## monoclinic XeC2O4F2 (space group C2/m)
r²SCAN+D3(BJ) results
electron band mass: 2.09 m₀

## monoclinic C2As2F12N2Te4 (space group P21/c)
MS0 results
remark: doubtful
electron band mass: 3.91 m₀